Calculated properties

According to transition-state theory on r2SCAN+rVV10, MoO2Cl2 adsorbed on a full inhibitor layer of pyridine (bound by pyridine → C5H4N* + ½ H2; 4.7 per nm²), less one molecule per cell, on clean W(110) (1.48 nm² periodic slab model) (remark: not checked against measurements; it binds more strongly between the inhibitors; the adsorbed precursor has a lower state, perhaps behind a barrier; the inhibitors move aside, over an unknown barrier; with estimated vibrations) has an Arrhenius activation energy of molecular desorption at 400 °C of 2.69 eV, a log10 of the attempt frequency for molecular desorption in s⁻¹ at 400 °C of 18.0, a base-10 logarithm of the rate constant for desorption of the intact molecule in s⁻¹ at 250 °C of -7.9, a base-10 logarithm of the rate constant for desorption of the intact molecule in s⁻¹ at 400 °C of -2.1 and a base-10 logarithm of the rate constant for desorption of the intact molecule in s⁻¹ at 550 °C of 1.5.

At the transition-state theory on r2SCAN+rVV10 level, bis(ethylcyclopentadienyl)ruthenium adsorbed on a full inhibitor layer of trimethoxy(propyl)silane (bound by Si(nPr)(OMe)3 + H* → SiC5H13O2* + CH4O; 2.0 per nm²), less one molecule per cell, on amorphous WO3 with 4.1 OH per nm² (a model of tungsten's native oxide) (1.46 nm² cell) (remark: not checked against measurements; one patch of a glass that a learned potential made; with estimated vibrations) shows an Arrhenius activation energy of molecular desorption at 250 °C of 0.92 eV, a log10 of the attempt frequency for molecular desorption in s⁻¹ at 250 °C of 18.2, a base-10 logarithm of the rate constant for desorption of the intact molecule in s⁻¹ at 150 °C of 7.2, a base-10 logarithm of the rate constant for desorption of the intact molecule in s⁻¹ at 250 °C of 9.3 and a base-10 logarithm of the rate constant for desorption of the intact molecule in s⁻¹ at 350 °C of 10.8.

At the transition-state theory on optB88-vdW//r2SCAN+rVV10 level, tetrakis(dimethylamido)hafnium adsorbed on clean Pt(111) (1.07 nm² periodic slab model) (remark: not checked against measurements; its electronic state is in doubt) shows an Arrhenius activation energy of molecular desorption at 250 °C of 3.56 eV, a base-10 logarithm of the rate constant for desorption of the intact molecule in s⁻¹ at 150 °C of -18.7, a base-10 logarithm of the rate constant for desorption of the intact molecule in s⁻¹ at 250 °C of -10.6, a base-10 logarithm of the rate constant for desorption of the intact molecule in s⁻¹ at 350 °C of -5.1 and a base-10 logarithm of the rate constant for desorption of the intact molecule in s⁻¹ at 450 °C of -1.1.

According to transition-state theory on optB88-vdW//r2SCAN+rVV10, N,N-dimethylaniline adsorbed on amorphous HfO2 with 6.7 OH/nm² (1.19 nm² periodic slab model) (remark: not checked against measurements; one patch of a glass that a learned potential made) has an Arrhenius activation energy of molecular desorption at 250 °C of 1.13 eV, a base-10 logarithm of the rate constant for desorption of the intact molecule in s⁻¹ at 150 °C of 5.3, a base-10 logarithm of the rate constant for desorption of the intact molecule in s⁻¹ at 250 °C of 7.8, a base-10 logarithm of the rate constant for desorption of the intact molecule in s⁻¹ at 350 °C of 9.6 and a base-10 logarithm of the rate constant for desorption of the intact molecule in s⁻¹ at 450 °C of 10.8.

At the transition-state theory on r2SCAN+rVV10 level, tetrakis(dimethylamido)hafnium adsorbed on a full inhibitor layer of acetylacetone (enol) (bound by Hacac → C5H7O2* + ½ H2; 3.3 per nm²), less one molecule per cell, on bare Mo(110) (1.54 nm² cell) (remark: not checked against measurements; with estimated vibrations) shows an Arrhenius activation energy of molecular desorption at 250 °C of 0.72 eV, a log10 of the attempt frequency for molecular desorption in s⁻¹ at 250 °C of 19.1, a base-10 logarithm of the rate constant for desorption of the intact molecule in s⁻¹ at 150 °C of 10.5 and a base-10 logarithm of the rate constant for desorption of the intact molecule in s⁻¹ at 250 °C of 12.2.

At the transition-state theory on optB88-vdW//r2SCAN+rVV10 level, RuO4 adsorbed on wurtzite-phase ZnO(0001) hydroxylated to a coverage of 5.6 bridge-bonded OH per nm² (1.08 nm² periodic slab model) (remark: not checked against measurements; includes a rearrangement of the surface; the polar slab has an unscreened field) shows an Arrhenius activation energy of molecular desorption at 250 °C of 0.96 eV, a base-10 logarithm of the rate constant for desorption of the intact molecule in s⁻¹ at 150 °C of 5.8, a base-10 logarithm of the rate constant for desorption of the intact molecule in s⁻¹ at 250 °C of 8.0, a base-10 logarithm of the rate constant for desorption of the intact molecule in s⁻¹ at 350 °C of 9.5 and a base-10 logarithm of the rate constant for desorption of the intact molecule in s⁻¹ at 450 °C of 10.6.

According to transition-state theory on r2SCAN+rVV10, dicarbonyl(methylcyclopentadienyl)(nitrosyl)molybdenum adsorbed on a full inhibitor layer of acetylacetone (enol) (bound by Hacac + NH2* → C5H7O2* + NH3; 3.4 per nm²), less one molecule per cell, on amorphous Si3N4 with 4.3×10¹⁴ cm⁻² NH2 and 4.3×10¹⁴ cm⁻² NH (1.16 nm² periodic slab model) (remark: not checked against measurements; one patch of a glass that a learned potential made; the slab has a lower form; with estimated vibrations) has an Arrhenius activation energy of molecular desorption at 250 °C of 0.71 eV, a log10 of the attempt frequency for molecular desorption in s⁻¹ at 250 °C of 17.9, a base-10 logarithm of the rate constant for desorption of the intact molecule in s⁻¹ at 150 °C of 9.4, a base-10 logarithm of the rate constant for desorption of the intact molecule in s⁻¹ at 250 °C of 11.1 and a base-10 logarithm of the rate constant for desorption of the intact molecule in s⁻¹ at 350 °C of 12.1.

At the transition-state theory on HSE06-D3(BJ)//r2SCAN+rVV10 level, tricarbonyl(cycloheptatriene)molybdenum adsorbed on a full inhibitor layer of acetic acid (bound by AcOH + OH* → C2H3O2* + H2O; 3.4 per nm²), less one molecule per cell, on amorphous SiO2 with 4.1 OH/nm² (1.45 nm² periodic slab model) (remark: not checked against measurements; one patch of a glass that a learned potential made; the slab has a lower form; with estimated vibrations) shows an Arrhenius activation energy of molecular desorption at 250 °C of 0.74 eV, a base-10 logarithm of the rate constant for desorption of the intact molecule in s⁻¹ at 150 °C of 9.1, a base-10 logarithm of the rate constant for desorption of the intact molecule in s⁻¹ at 250 °C of 10.8 and a base-10 logarithm of the rate constant for desorption of the intact molecule in s⁻¹ at 350 °C of 11.9.

According to transition-state theory on optB88-vdW//r2SCAN+rVV10, tetrakis(dimethylamido)molybdenum adsorbed on a full inhibitor layer of bis(dimethylamino)dimethylsilane (bound by SiMe2(NMe2)2 → SiC4H12N* + C2H6N*; 1.1 per nm²) on bare TiN(100) (1.78 nm² cell) (remark: not checked against measurements; its electronic state is in doubt; with estimated vibrations) has an Arrhenius activation energy of molecular desorption at 250 °C of 0.80 eV, a base-10 logarithm of the rate constant for desorption of the intact molecule in s⁻¹ at 150 °C of 9.0, a base-10 logarithm of the rate constant for desorption of the intact molecule in s⁻¹ at 250 °C of 10.9 and a base-10 logarithm of the rate constant for desorption of the intact molecule in s⁻¹ at 350 °C of 12.1.

According to transition-state theory on ωB97M-V//r2SCAN+rVV10, HfCl4 adsorbed on a full inhibitor layer of trimethoxy(propyl)silane (bound by Si(nPr)(OMe)3 + H* → SiC5H13O2* + CH4O; 2.0 per nm²) on amorphous TiO2 with 4.1 OH/nm² (1.46 nm² periodic slab model) (remark: not checked against measurements; it binds more strongly between the inhibitors; one patch of a glass that a learned potential made; with estimated vibrations) has an Arrhenius activation energy of molecular desorption at 250 °C of 1.60 eV, a base-10 logarithm of the rate constant for desorption of the intact molecule in s⁻¹ at 150 °C of -0.5, a base-10 logarithm of the rate constant for desorption of the intact molecule in s⁻¹ at 250 °C of 3.2 and a base-10 logarithm of the rate constant for desorption of the intact molecule in s⁻¹ at 350 °C of 5.6.

According to transition-state theory on ωB97M-V//r2SCAN+rVV10, SnCl4 adsorbed on amorphous Al2O3 with 7.2 OH/nm² (1.11 nm² periodic slab model) (remark: not checked against measurements; one patch of a glass that a learned potential made; the slab has a lower form) has an Arrhenius activation energy of molecular desorption at 250 °C of 1.53 eV, a base-10 logarithm of the rate constant for desorption of the intact molecule in s⁻¹ at 150 °C of -0.5, a base-10 logarithm of the rate constant for desorption of the intact molecule in s⁻¹ at 250 °C of 3.0, a base-10 logarithm of the rate constant for desorption of the intact molecule in s⁻¹ at 350 °C of 5.4 and a base-10 logarithm of the rate constant for desorption of the intact molecule in s⁻¹ at 450 °C of 7.0.

According to transition-state theory on r2SCAN+rVV10, tetrakis(dimethylamido)titanium adsorbed on a full inhibitor layer of aniline (bound by aniline → C6H6N* + ½ H2; 1.9 per nm²), less one molecule per cell, on clean Ru(0001) (1.57 nm² periodic slab model) (remark: not checked against measurements; with estimated vibrations) has an Arrhenius activation energy of molecular desorption at 250 °C of 2.89 eV, a log10 of the attempt frequency for molecular desorption in s⁻¹ at 250 °C of 23.8, a base-10 logarithm of the rate constant for desorption of the intact molecule in s⁻¹ at 150 °C of -10.6, a base-10 logarithm of the rate constant for desorption of the intact molecule in s⁻¹ at 250 °C of -4.0 and a base-10 logarithm of the rate constant for desorption of the intact molecule in s⁻¹ at 350 °C of 0.4.

According to transition-state theory on rev-vdW-DF2//r2SCAN+rVV10, HfCl4 adsorbed on model native oxide of Cu: Cu2O(100), bridging OH coverage 5.6 per nm² (1.43 nm² periodic slab model) (remark: not checked against measurements) has an Arrhenius activation energy of molecular desorption at 250 °C of 1.24 eV, a base-10 logarithm of the rate constant for desorption of the intact molecule in s⁻¹ at 150 °C of 2.3, a base-10 logarithm of the rate constant for desorption of the intact molecule in s⁻¹ at 250 °C of 5.2, a base-10 logarithm of the rate constant for desorption of the intact molecule in s⁻¹ at 350 °C of 7.1 and a base-10 logarithm of the rate constant for desorption of the intact molecule in s⁻¹ at 450 °C of 8.5.

According to transition-state theory on rev-vdW-DF2//r2SCAN+rVV10, MoCl5 adsorbed on a full inhibitor layer of acetic acid (bound by AcOH → C2H3O2* + H*; 3.2 per nm²) on pristine C54-TiSi2(001) (1.57 nm² periodic slab model) (remark: not checked against measurements; the slab has a lower form; with estimated vibrations) has an Arrhenius activation energy of molecular desorption at 400 °C of 1.45 eV, a base-10 logarithm of the rate constant for desorption of the intact molecule in s⁻¹ at 250 °C of 5.4, a base-10 logarithm of the rate constant for desorption of the intact molecule in s⁻¹ at 400 °C of 8.5 and a base-10 logarithm of the rate constant for desorption of the intact molecule in s⁻¹ at 550 °C of 10.5.

At the transition-state theory on r2SCAN+rVV10 level, butylphosphonic acid adsorbed on disordered RuO2 layer on Ru(0001), with 3.8 OH per nm² (a model of ruthenium's native oxide) (1.57 nm² periodic slab model) (remark: not checked against measurements; a lower, reacted state exists; one patch of a glass that a learned potential made) shows an Arrhenius activation energy of molecular desorption at 250 °C of 2.19 eV, a log10 of the attempt frequency for molecular desorption in s⁻¹ at 250 °C of 20.8, a base-10 logarithm of the rate constant for desorption of the intact molecule in s⁻¹ at 150 °C of -5.3, a base-10 logarithm of the rate constant for desorption of the intact molecule in s⁻¹ at 250 °C of -0.3, a base-10 logarithm of the rate constant for desorption of the intact molecule in s⁻¹ at 350 °C of 3.1 and a base-10 logarithm of the rate constant for desorption of the intact molecule in s⁻¹ at 450 °C of 5.5.

At the transition-state theory on optB88-vdW//r2SCAN+rVV10 level, tricarbonyl(trimethylenemethane)ruthenium adsorbed on a full inhibitor layer of acetic acid (bound by AcOH + OH* → C2H3O2* + H2O; 3.9 per nm²), less one molecule per cell, on amorphous Ta2O5 with 4.7 OH/nm² (1.27 nm² periodic slab model) (remark: not checked against measurements; one patch of a glass that a learned potential made; the slab has a lower form; with estimated vibrations) shows an Arrhenius activation energy of molecular desorption at 250 °C of 1.27 eV, a base-10 logarithm of the rate constant for desorption of the intact molecule in s⁻¹ at 150 °C of 2.4, a base-10 logarithm of the rate constant for desorption of the intact molecule in s⁻¹ at 250 °C of 5.3 and a base-10 logarithm of the rate constant for desorption of the intact molecule in s⁻¹ at 350 °C of 7.3.